Calculated properties

With r2SCAN+rVV10, we obtain for a gain peak (mostly the scissor of NH2 bonded to N) in the infrared difference spectrum (after less before, reacting groups only, field normal to the surface, 20 cm-1 line width) of the step O-MoCl4* + N2H4 → O-MoCl3(NHNH2)* + HCl (earlier: MoCl5 binds at O-H and loses Cl as HCl) on (101)-oriented alpha-cristobalite SiO2 with 4.9 Q3 Si-OH surface sites per nm² (in-plane cell area of 1.6 nm²) (remark: such values missed their lab check in r2SCAN+rVV10; the product may have lower forms) a ν̃_harm of 1649 cm-1.
Calculations on an O atom (bonded to 2 In and 1 Ga at 2.00 to 2.18 Å) in amorphous 3:2:1 indium-gallium-zinc oxide (undefected host, quenched structure no. 8) with r2SCAN with semicore states (remark: such values missed their lab check; a learned potential made the glass) yield an electric quadrupole coupling constant C_Q of the O-17 nucleus of 4.93 MHz.
With harmonic transition-state theory on RPBE//rev-vdW-DF2, we obtain for HCOOH* → HCO* + OH* on PF3-precovered Rh(111) (3.0 PF3/nm²) (in-plane cell area 1.01 nm²) (remark: the barrier may be too high, as the path starts above the reactants' lowest state) a log10(kf/s⁻¹) at 200 °C of 2.7, a log10(kf/s⁻¹) at 300 °C of 4.4, a log10(kf/s⁻¹) at 400 °C of 5.5 and a base-10 logarithm of the per-site reverse rate constant in s⁻¹ at 300 °C and unit coverages of 8.1.
Calculations on Be on B's site next to N on B's site in h-BN in P63/mmc (at the measured lattice, charge 0, spin 1/2, about Cs symmetry, nucleus: N with 1 N at 1.38 Å and 2 B at 1.46 to 1.48 Å, 1.38 Å from the atom with the most spin) with r2SCAN on HSE06 geometries yield an e²Qq/h (¹⁴N) of 5.20 MHz and a Voronoi atomic spin population ρ of 0.074 electrons.